DFT results

Compound  System  Functional  Result
vacancy-compensated Ca-doped HfO₂ (monoclinic, P21/c) with 3.12% Ca on cation sites and 1.56% vacancies on O sites  epitaxially strained to the (111) plane of the polar phase at +2% biaxial strain, in its own lowest-energy orientation, single Hf₃₁CaO₆₃ SQS  r2SCAN+rVV10  mean Bader charge of Ca 1.57 e; mean Bader charge of Hf 2.72 e; mean Bader charge of O -1.36 e
Ca-doped antipolar orthorhombic Pbca Hf₀.₅Zr₀.₅O₂ with 3.12% Ca on the cation sites and 1.56% charge-compensating O vacancies on the O sites  epitaxially strained to the (001) plane of the polar phase at -3% biaxial strain, in its own lowest-energy orientation, single Zr₁₆Hf₁₅CaO₆₃ SQS  r2SCAN+rVV10  mean Bader charge of Ca 1.58 e; mean Bader charge of Hf 2.72 e; mean Bader charge of Zr 2.68 e; mean Bader charge of O -1.35 e
Ca-doped antipolar orthorhombic Pbca ZrO₂ with 3.12% Ca on the cation sites and 1.56% charge-compensating O vacancies on the O sites  epitaxially strained to the (111) plane of the polar phase at -1% biaxial strain, in its own lowest-energy orientation, single Zr₃₁CaO₆₃ SQS  r2SCAN+rVV10  mean Bader charge of Ca 1.58 e; mean Bader charge of Zr 2.69 e; mean Bader charge of O -1.35 e